Calculated properties

According to HISS, the (11-20) surface of SrCaCu2P2 (space group P-3m1) (4.0 Å film) has a calculated smallest direct gap of 1.889 eV.

According to HSE06, a neutral Nb vacancy (V_Nb) (next to 4 Nb and 4 W) in Nb5W (space group Cmmm, no. 65) (24-atom cell, W-rich) (remark: doubtful: it includes the strain energy of another functional's geometry) has a formation energy of 4.05 eV.

According to PBEsol, NiCu8 (space group I4/mmm, no. 139) has a lowest optical phonon at the zone centre (negative if imaginary) of 155.2 cm⁻¹.

At the EAM (force field) level, WNi3Pt3Cu5 (space group Cm, no. 8) (remark: doubtful: it relaxed to a cell whose proportions differ from the given one's by over 8%) shows a shear modulus (Hill average) of 40.26 GPa, a Young's modulus (Hill average) of 111.5 GPa, a highest zone-centre vibration of the computed cell of 263.8 cm⁻¹, an energy of mixing from WPt6Cu5 and WNi6Cu5 in the Cmmm structure of -27.72 meV/atom, a Poisson's ratio (Hill average) of 0.385 and a longitudinal speed of sound in a polycrystal of 3.892 km/s.

According to LDA, a neutral Ir vacancy (V_Ir) in CaFeIrP2 (space group I-4m2, no. 119) (25-atom cell, from the pure elements) (remark: doubtful: it includes the strain energy of another functional's geometry) has a formation energy of 1.02 eV.

According to r2SCAN, Ba4CrCuF12 (space group C2/m, no. 12) has a formation energy of -3.65 eV/atom.

According to r2SCAN+D3(BJ), the neutral N interstitial (N_i) in RhPt2Zn4 (space group I4/mmm, no. 139) (28-atom cell) has a density of states within about 0.4 eV of the Fermi level of 0.283 states/eV per atom.

At the PBEsol level, a Fe atom occupying a Si lattice site (Fe_Si) in orthorhombic ZnSiN2 (space group Pna21, no. 33) (12.5% Fe) (remark: doubtful) shows a calculated widest gap near the Fermi level of 0.659 eV.